Simulation summary

formula	space group	functional	energy above the convex hull [meV atom⁻¹]	E_coh per atom [eV/atom]	density ρ [g/cm^3]	formation energy per atom including spin-orbit coupling [eV/atom]
trigonal RbHgUCl₆	P3̄1c	r2SCAN+rVV10	121	3.53	3.89	-1.818